Simulation summary

r²SCAN+rVV10 with HSE06 band edges run on cubic InP (space group F-43m, no. 216), N interstitial, growth conditions chosen to minimise the dopant's formation energy, N chemical potential -1.03 eV referenced to the element (remark: a lower state may be missing; not checked against measurements) finished: formation energy with Fermi level at valence band top (charge +1) = 2.99 eV, formation energy with Fermi level at valence band top (charge 0) = 3.49 eV, formation energy with Fermi level in mid gap = 3.49 eV
r²SCAN with HSE06 band edges run on tetragonal rutile SnO₂, Si interstitial, growth conditions chosen to minimise the dopant's formation energy, Si chemical potential -3.45 eV referenced to the element (remark: a lower state may be missing; not checked against measurements) finished: formation energy with Fermi level at valence band top (charge +2) = -0.83 eV, formation energy with Fermi level at valence band top (charge +1) = 1.92 eV
r²SCAN with HSE06 band edges run on CaF2 (space group Fm-3m), Hf on Ca's site, in the growth that favours it most, with chemical potentials relative to the elements of 0 eV for Hf and -2.35 eV for Ca (remark: an unsure finite-size correction; not checked against measurements) finished: formation energy with Fermi level at valence band top (charge -3) = 30.11 eV
r²SCAN with HSE06 band edges run on fluorite CeO₂, F dopant on an O site, Δμ_F = 0 eV, Δμ_O = 0 eV, relative to the elemental phases (remark: not checked against measurements) finished: formation energy with Fermi level at valence band top (charge +1) = -3.98 eV, formation energy with Fermi level in mid gap = -2.17 eV
r²SCAN with HSE06 band edges + a polaron self-interaction correction run on ZnInGaO₄ (space group R3m, no. 160), B dopant on a Ga site, under the most favourable growth conditions for the dopant, Δμ_B = -2.19 eV and Δμ_Ga = -0.8 eV relative to the elemental phases (remark: not checked against measurements) finished: formation energy with Fermi level at valence band top (charge +1) = 0.94 eV
r²SCAN+rVV10 with HSE06 band edges run on tungstenite (WS₂) (space group P6₃/mmc, no. 194), Y dopant on a W site, under the most favourable growth conditions for the dopant, Δμ_Y = -5.95 eV and Δμ_W = -2.58 eV relative to the elemental phases (remark: not checked against measurements) finished: formation energy with Fermi level at valence band top (charge 0) = 3.99 eV, formation energy with Fermi level at valence band top (charge -1) = 4.13 eV, formation energy with Fermi level at valence band top (charge -2) = 5.11 eV, formation energy with Fermi level at valence band top (charge -3) = 6.65 eV, formation energy with Fermi level in mid gap = 3.34 eV
r²SCAN+rVV10 with HSE06 band edges run on hexagonal MoTe₂, Cl dopant on a Te site, under the most favourable growth conditions for the dopant, Δμ_Cl = -1.7 eV and Δμ_Te = -0.35 eV relative to the elemental phases (remark: not checked against measurements) finished: formation energy with Fermi level at valence band top (charge +1) = 0.39 eV, formation energy with Fermi level in mid gap = 0.99 eV
r²SCAN with HSE06 band edges run on ordered Ga₀.₂₅Al₀.₇₅P (space group P-43m, no. 215), Mo dopant on an Al site, ordered phase of the alloy, optimal growth conditions for incorporation, chemical potentials of -1.16 eV (Mo) and -1.24 eV (Al) relative to their elemental references (remark: an unsure finite-size correction; not checked against measurements) finished: formation energy with Fermi level at valence band top (charge +3) = 2.16 eV
r²SCAN with HSE06 band edges run on anatase TiO₂, P dopant on an O site, under the most favourable growth conditions for the dopant, Δμ_P = -0.02 eV and Δμ_O = -3.69 eV relative to the elemental phases (remark: an unsure finite-size correction; not checked against measurements) finished: formation energy with Fermi level at valence band top (charge +7) = -19.99 eV, formation energy with Fermi level at valence band top (charge +6) = -16.48 eV, formation energy with Fermi level in mid gap = -7.28 eV
r²SCAN+rVV10 with HSE06 band edges run on ordered In₀.₇₅Al₀.₂₅As (space group P-43m, no. 215), Zn dopant on an In site, ordered phase of the alloy, optimal growth conditions for incorporation, chemical potentials of -0.2 eV (Zn) and -0.52 eV (In) relative to their elemental references (remark: not checked against measurements) finished: formation energy with Fermi level at valence band top (charge -1) = 0.74 eV, formation energy with Fermi level in mid gap = 0.22 eV
r²SCAN with HSE06 band edges run on zincblende BP (space group F-43m, no. 216), H interstitial, growth conditions chosen to minimise the dopant's formation energy, H chemical potential -0.71 eV referenced to the element (remark: not checked against measurements) finished: formation energy with Fermi level at valence band top (charge +1) = 2.39 eV, formation energy with Fermi level at valence band top (charge -1) = 4.77 eV
r²SCAN+rVV10 with HSE06 band edges run on As2Se3 (space group C2/m), Sb on Se's site, on the 4i site with 3 As neighbours at a mean 2.58 Å, in the growth that favours it most, with chemical potentials relative to the elements of -0.41 eV for Sb and -0.2 eV for Se (remark: not checked against measurements) finished: formation energy with Fermi level at valence band top (charge +3) = 0.50 eV, formation energy with Fermi level at valence band top (charge +2) = 0.98 eV, formation energy with Fermi level at valence band top (charge +1) = 1.01 eV, formation energy with Fermi level at valence band top (charge 0) = 1.56 eV, formation energy with Fermi level at valence band top (charge -1) = 1.65 eV, formation energy with Fermi level in mid gap = 1.12 eV
r²SCAN with HSE06 band edges run on diamond (C), S at a substitutional site, under the most favourable growth conditions for the dopant, Δμ_S = 0 eV and Δμ_C = 0.12 eV relative to the elemental phases (remark: an unsure finite-size correction; not checked against measurements) finished: formation energy with Fermi level at valence band top (charge +2) = 4.86 eV
r²SCAN with HSE06 band edges run on ZrO2 (space group Pca21), Si on O's site, on the 4a site with 3 Zr + 1 O neighbours at a mean 2.23 Å, in the growth that favours it most, with chemical potentials relative to the elements of -0.07 eV for Si and -4.64 eV for O (remark: not checked against measurements) finished: formation energy with Fermi level at valence band top (charge +4) = -9.09 eV, formation energy with Fermi level at valence band top (charge +3) = -5.43 eV, formation energy with Fermi level at valence band top (charge +2) = -2.28 eV, formation energy with Fermi level at valence band top (charge +1) = 1.56 eV, formation energy with Fermi level at valence band top (charge 0) = 5.44 eV, formation energy with Fermi level at valence band top (charge -1) = 10.10 eV
r²SCAN with HSE06 band edges run on 3C-SiC (space group F-43m, no. 216), Fe dopant on a Si site, under the most favourable growth conditions for the dopant, Δμ_Fe = -0.1 eV and Δμ_Si = -0.59 eV relative to the elemental phases (remark: not checked against measurements) finished: formation energy with Fermi level at valence band top (charge +2) = 1.83 eV, formation energy with Fermi level at valence band top (charge +1) = 2.25 eV, formation energy with Fermi level at valence band top (charge 0) = 3.26 eV, formation energy with Fermi level at valence band top (charge -1) = 4.80 eV, formation energy with Fermi level at valence band top (charge -2) = 7.98 eV, formation energy with Fermi level in mid gap = 3.26 eV
r²SCAN with HSE06 band edges + a polaron self-interaction correction run on cubic CdS (space group F-43m, no. 216), P dopant on a S site, under the most favourable growth conditions for the dopant, Δμ_P = -0.27 eV and Δμ_S = -1.54 eV relative to the elemental phases (remark: not checked against measurements) finished: formation energy with Fermi level at valence band top (charge 0) = 1.30 eV
r²SCAN with HSE06 band edges run on ordered Hf₀.₅Zr₀.₅O₂ (space group P-1, no. 2), Cr dopant on a Zr site, ordered phase of the alloy, optimal growth conditions for incorporation, chemical potentials of -4.49 eV (Cr) and -9.04 eV (Zr) relative to their elemental references (remark: not checked against measurements) finished: formation energy with Fermi level at valence band top (charge +2) = -0.49 eV, formation energy with Fermi level at valence band top (charge +1) = 0.35 eV, formation energy with Fermi level at valence band top (charge 0) = 1.57 eV, formation energy with Fermi level at valence band top (charge -1) = 3.41 eV, formation energy with Fermi level at valence band top (charge -2) = 8.08 eV, formation energy with Fermi level in mid gap = 0.72 eV
r²SCAN with HSE06 band edges run on baddeleyite-type HfO₂, Na interstitial, growth conditions chosen to minimise the dopant's formation energy, Na chemical potential 0 eV referenced to the element (remark: a lower state may be missing; not checked against measurements) finished: formation energy with Fermi level at valence band top (charge +1) = -1.70 eV, formation energy with Fermi level in mid gap = 1.14 eV
r²SCAN with HSE06 band edges run on β-Ga₂O₃ (space group C2/m, no. 12), Sr dopant on a Ga site, 4i site, CN = 6 (O), d_avg = 2.00 Å, optimal growth limit for incorporation, with μ_Sr − μ_Sr(elemental) = -5.75 eV and μ_Ga − μ_Ga(elemental) = -3.57 eV (remark: not converged with the cell's size; not checked against measurements) finished: formation energy with Fermi level at valence band top (charge +1) = 4.51 eV, formation energy with Fermi level at valence band top (charge -1) = 5.35 eV, formation energy with Fermi level in mid gap = 3.25 eV
r²SCAN with HSE06 band edges run on diamond cubic Si (space group Fd-3m, no. 227), H interstitial, growth conditions chosen to minimise the dopant's formation energy, H chemical potential -0.71 eV referenced to the element (remark: not checked against measurements) finished: formation energy with Fermi level at valence band top (charge +1) = 1.53 eV, formation energy with Fermi level at valence band top (charge 0) = 2.43 eV, formation energy with Fermi level at valence band top (charge -1) = 3.20 eV, formation energy with Fermi level in mid gap = 2.10 eV
r²SCAN with HSE06 band edges run on B-Ta₂O₅, Ca dopant on a Ta site, under the most favourable growth conditions for the dopant, Δμ_Ca = -7.07 eV and Δμ_Ta = -8.07 eV relative to the elemental phases (remark: not checked against measurements) finished: formation energy with Fermi level at valence band top (charge -1) = 8.01 eV, formation energy with Fermi level at valence band top (charge -3) = 10.51 eV, formation energy with Fermi level in mid gap = 3.40 eV
r²SCAN with HSE06 band edges run on zircon-type ZrSiO₄, Na interstitial, growth conditions chosen to minimise the dopant's formation energy, Na chemical potential -0.78 eV referenced to the element (remark: a lower state may be missing; the defect may not keep this charge in a larger cell; not checked against measurements) finished: formation energy with Fermi level at valence band top (charge -1) = 10.58 eV
r²SCAN with HSE06 band edges + a polaron self-interaction correction run on Si2ON2 (space group Cmc21), Gd on Si's site, in the growth that favours it most, with chemical potentials relative to the elements of -3.93 eV for Gd and -1.6 eV for Si (remark: not converged with the cell's size; the guest's 4f shell is frozen; not checked against measurements) finished: formation energy with Fermi level at valence band top (charge 0) = 5.69 eV
r²SCAN with HSE06 band edges run on orthorhombic PbZrO₃, Ca dopant on a Pb site, site 4h, CN = 8 (O), d_avg = 2.73 Å, growth conditions minimizing the defect's E_form, μ_Ca − μ_Ca(element) = -5.67 eV, μ_Pb − μ_Pb(element) = -1.39 eV (remark: not checked against measurements) finished: formation energy with Fermi level at valence band top (charge 0) = 0.19 eV, formation energy with Fermi level at valence band top (charge -1) = 4.30 eV, formation energy with Fermi level at valence band top (charge -2) = 7.60 eV, formation energy with Fermi level in mid gap = 0.19 eV
r²SCAN with HSE06 band edges run on ferroelectric LiNbO3 (space group R3c), Mg on Nb's site, in the growth that favours it most, with chemical potentials relative to the elements of -4.92 eV for Mg and -7.72 eV for Nb (remark: not checked against measurements) finished: formation energy with Fermi level at valence band top (charge +2) = 1.57 eV, formation energy with Fermi level at valence band top (charge +1) = 2.62 eV, formation energy with Fermi level at valence band top (charge 0) = 4.44 eV, formation energy with Fermi level at valence band top (charge -1) = 6.59 eV, formation energy with Fermi level at valence band top (charge -2) = 8.05 eV, formation energy with Fermi level at valence band top (charge -3) = 9.54 eV
r²SCAN+rVV10 with HSE06 band edges run on alpha-GeTe, Gd dopant on a Ge site, under the most favourable growth conditions for the dopant, Δμ_Gd = -4.21 eV and Δμ_Ge = 0 eV relative to the elemental phases (remark: the guest's 4f shell is frozen; not checked against measurements) finished: formation energy with Fermi level at valence band top (charge +1) = 0.86 eV, formation energy with Fermi level at valence band top (charge -1) = 2.68 eV, formation energy with Fermi level in mid gap = 1.22 eV
r²SCAN+rVV10 with HSE06 band edges run on gamma-InSe (space group R3m, no. 160), Zn interstitial, growth conditions chosen to minimise the dopant's formation energy, Zn chemical potential -0.35 eV referenced to the element (remark: a lower state may be missing; not checked against measurements) finished: formation energy with Fermi level at valence band top (charge +2) = 0.18 eV, formation energy with Fermi level at valence band top (charge +1) = 1.03 eV, formation energy with Fermi level at valence band top (charge 0) = 2.01 eV, formation energy with Fermi level in mid gap = 1.33 eV
HSE06 hybrid DFT run on wurtzite AlN, C interstitial, Δμ_i = 0 for all elements, relative to the elemental phases (remark: a lower state may be missing; not checked against measurements) finished: formation energy with Fermi level at valence band top (charge -1) = 10.55 eV, formation energy with Fermi level at valence band top (charge -2) = 14.82 eV
r²SCAN with HSE06 band edges run on ζ-Nb₂O₅, In dopant on a Nb site, under the most favourable growth conditions for the dopant, Δμ_In = -3.31 eV and Δμ_Nb = -7.36 eV relative to the elemental phases (remark: not checked against measurements) finished: formation energy with Fermi level at valence band top (charge 0) = 4.20 eV, formation energy with Fermi level at valence band top (charge -2) = 6.18 eV, formation energy with Fermi level in mid gap = 2.12 eV
r²SCAN with HSE06 band edges run on alpha-Si₃N₄, Na dopant on a Si site, Wyckoff position 6c, coordinated by 4 N at an average distance of 1.74 Å, most favourable growth conditions, Δμ_Na = -0.99 eV and Δμ_Si = -1.6 eV relative to the elemental phases (remark: not converged with the cell's size; an unsure finite-size correction; not checked against measurements) finished: formation energy with Fermi level at valence band top (charge +3) = 5.30 eV, formation energy with Fermi level at valence band top (charge -3) = 14.92 eV
r²SCAN with HSE06 band edges run on CuAu-ordered Ga₀.₅Al₀.₅As, Pb dopant on an Al site, ordered phase of the alloy, optimal growth conditions for incorporation, chemical potentials of -0.18 eV (Pb) and -1.24 eV (Al) relative to their elemental references (remark: not checked against measurements) finished: formation energy with Fermi level at valence band top (charge +1) = 0.03 eV, formation energy with Fermi level at valence band top (charge 0) = 1.42 eV, formation energy with Fermi level at valence band top (charge -1) = 3.22 eV, formation energy with Fermi level in mid gap = 0.95 eV
r²SCAN with HSE06 band edges run on rhombohedral BaTiO3 (space group R3m), interstitial Ar, in the growth that favours it most, with chemical potentials relative to the elements of 0 eV for Ar (remark: a lower state may be missing; not checked against measurements) finished: formation energy with Fermi level at valence band top (charge +1) = 6.18 eV